monoclinic Zr2VCo2Cu in C2/m, #12; WC (remark: doubtful: it includes the strain energy of another functional's geometry); enthalpy of mixing ΔH_mix from the R-3m end members Zr2VCo3 and Zr2VCu3: 20.04 meV atom⁻¹